First-principles data

- Ca3In2As4 [Pnnm]: r²SCAN+rVV10 E$_f$ -1.04 eV atom⁻¹
- S$_3$Sc$_2$ [#70]: r²SCAN+rVV10 volume 21.1 Å³ per atom